First-principles data

Task: estimate the r2SCAN result for a vacancy of Zn next to interstitial H in InGaZnO4 (P2/m) (Ga and Zn ordered in rows, charge -1, Cs symmetry, local vibrational mode: the highest of 3, mainly a stretch of O-H).
Answer: ω_harm 3530 1/cm, harmonic frequency with the defect's H replaced by D 2570 1/cm and harmonic vibrational frequency with ¹⁸O substituted for ¹⁶O at an O site 0.98 Å from the defect H atom 3518 1/cm

Task: estimate the PBEsol ΔSCF on r2SCAN+rVV10 geometries result for a C atom (in C7H6O; bonded to 3 C) of reacted benzaldehyde (turned into C8H9O (with CH3 from the slab, on Si)) on α-cristobalite SiO2(101) with 2.4 OSiMe3 and 2.4 OH per nm² (coverage 0.61 per nm²) (remark: not checked against measurements; one of several forms of this termination; other products may be lower).
Answer: core-level C 1s binding-energy shift (relative to C bonded to 3 C in gaseous benzaldehyde) -1.56 eV